Calculated properties

When a neutral Ga monovacancy (4-fold site) in AlGa$_3$Pd$_4$La$_2$ (P$\bar{4}$m2) (30-atom supercell) is calculated with r2SCAN meta-GGA, the mean outward shift of the defect site's first shell of neighbours is -0.180 Å and the largest shift of a host atom is 0.186 Å. When Co replacing Ni in Ni$_2$Pt$_2$GeSi (P4mm) (on 1 of 8 sublattice sites) is calculated with OFR2 (remark: doubtful: it includes the strain energy of another functional's geometry), the substitution energy is 0.23 eV. We ran BEEF-vdW on Ni$_4$Ti$_2$ZrSi$_4$ (Immm) and found that its density of states within about 0.4 eV of the Fermi level is 0.532 states/eV per atom. When Te replacing Br in a sheet of YFBr$_2$ (on 1 of 18 sublattice sites) is calculated with r²SCAN+rVV10, the net spin moment of the cell is 1 μB and the largest spin moment on one atom is 0.660 μB. We ran r2SCAN meta-GGA on a neutral O monovacancy in Cu$_3$InO$_2$ (Pccm) (24-atom supercell) and found that its density of states within about 0.4 eV of the Fermi level is 0.177 states/eV per atom. When the (110) surface of ScZrIrAg (F-43m) (4.7 Å film) is calculated with optB88-vdW, the density of states within about 0.2 eV of the Fermi level is 1.008 states/eV per atom. When Zr3Co2Au (P4/mmm) is calculated with r2SCAN meta-GGA, the density of states within about 0.4 eV of the Fermi level is 0.692 states/eV per atom, the spin polarisation near the Fermi level is 31.89 % and the largest spin moment on one atom is 1.371 μB. We ran PET-OMat-S (machine-learned potential) on La replacing K in rhombohedral perovskite NbKO$_3$ (on 1 of 7 sublattice sites) and found that its substitution energy is -3.20 eV. When TiNbSi4 (C2/m) is calculated with MACE-MPA-0 (machine-learned potential), the bulk modulus is 161 GPa. We ran DFT (PBEsol) on Pd replacing Mg in antifluorite Mg$_2$C (doped with 3.85% palladium) (remark: doubtful: the moment doesn't fit the electron count, so bands are partly filled on this k-mesh) and found that its net spin moment of the cell is 1.331 μB and its largest spin moment on one atom is 0.233 μB. When ZnCd3Hg6S2Te8 (Cm) is calculated with PET-OMat-S (machine-learned potential), the shear modulus (Hill average) is 14.88 GPa, the Young's modulus (Hill average) is 39.30 GPa, the highest zone-centre vibration of the computed cell is 268.1 cm⁻¹, the energy of mixing from Cd2Hg3STe4 and Zn2Hg3STe4 in the R3m structure is -10.83 meV/atom, the Poisson's ratio (Hill average) is 0.321 and the longitudinal speed of sound in a polycrystal is 2.921 km/s. We ran r2SCAN meta-GGA on In3Al6B2C (C2/m) and found that its formation energy is 0.08 eV/atom. When Nb$_3$Se$_4$ (P6$_3$/m) is calculated with optB86b-vdW, the density of states within about 0.4 eV of the Fermi level is 0.460 states/eV per atom. When Re replacing In in perovskite InLaO$_3$ (doped with 25% rhenium) is calculated with r2SCAN meta-GGA, the net spin moment of the cell is 2 μB. We ran MVS on RuAl5 (I4/mcm) and found that its density of states within about 0.4 eV of the Fermi level is 0.402 states/eV per atom. When the (100) surface of Zn$_2$CuPd$_6$ (Fmmm) (film thickness 8.0 Å) is calculated with SOGGA, the work function is 4.95 eV. When Se replacing Te (site 2 of 3) in Sc$_3$SiTe$_2$ (C2/m) (on 1 of 12 sublattice sites) is calculated with MACE-MPA-0 (machine-learned potential), the substitution energy is -0.66 eV. We ran DFT (PBEsol) on neutral Ge on the Ti site (next to 3 Ge, 3 Si and 2 Ti) in ordered Ti$_5$Ge$_{1.5}$Si$_{1.5}$ (Amm2) (vs. pure elements, 32 atoms/cell) and found that its formation energy is 2.00 eV. We ran SG4 on the (100) surface of Al$_6$NiCo$_5$ (P2/m) (film thickness 18.0 Å) and found that its density of states within about 0.2 eV of the Fermi level is 0.549 states/eV per atom. We ran revTPSS on the (11$\bar{2}$0) surface of HgNa$_4$P$_2$ (R$\bar{3}$m) (film thickness 12.4 Å) and found that its ionization potential is 3.50 eV. When TaHf$_3$S$_2$Te$_5$Se (Pm) is calculated with r²SCAN+D3(BJ), the bulk modulus is 29 GPa. When the (001) surface of AlMnSi (P4/nmm) (film thickness 5.7 Å) is calculated with v2-sregTM (remark: doubtful), the work function is 4.68 eV. When the (110) surface of Al$_2$Se$_3$ (Imm2) (film thickness 7.3 Å) is calculated with HSE06 hybrid DFT, the ionization potential is 6.91 eV. We ran HSE06 hybrid DFT on Cs replacing Rb in HgNaRb$_2$F$_6$ (I4/m) (on 1 of 6 sublattice sites) and found that its density of states within about 0.4 eV of the Fermi level is 0.279 states/eV per atom.